Computed values

According to HSE06, the tantalum silver carbide Ta2Ag2C (R-3m) (remark: without LO-TO splitting) has a top zone-centre optical mode of 703 cm-1.
According to r²SCAN+D4, MgZnSe2 (R3m) has a CBM effective mass of 0.16 m0.
At the PET-OMat-S (machine-learned potential) level, L21 VCo2Ga shows a Hill-averaged shear modulus GH of 111.2 GPa, a modulus of elasticity (Hill average) of 280.9 GPa, a second-order elastic constant C11 of 338.1 GPa, a second-order elastic constant C12 of 128.4 GPa, a second-order elastic constant C44 of 115.5 GPa and a ν_VRH of 0.264.
According to r2SCAN, the zirconium platinum oxide ZrPtO4 (I4_1md) has an average volume per atom of 12.0 Å³ per atom.
At the PET-MAD-S 1.6+D3(BJ) (machine-learned potential) level, SnTeSe4 (C2/m) (remark: without LO-TO splitting) shows a top zone-centre optical mode of 247 cm-1.
According to r2SCAN, intermetallic Ti2W2AgCu5 (P4mm) has a volumetric mass density of 10.44 g/cm^3, a mean nearest-neighbour (NN) spacing of 2.594 Å, a cell length a of 3.187 Å, a unit cell dimension c of 13.93 Å and a mean distance between the W site and its first-shell neighbors of 2.816 Å.
At the PET-OMat-S (machine-learned potential) level, CaCoSn (P4/nmm) shows an average volume per atom of 22.5 Å³ per atom.
According to r2SCAN, IrPt4Ag3 (P3m1) has an electronic density of states near the Fermi level (within about 0.2 eV) of 0.974 states/eV per atom, a spin polarization near EF of -0.62 % and a largest local spin magnetic moment μ_spin of 0.618 μ_B.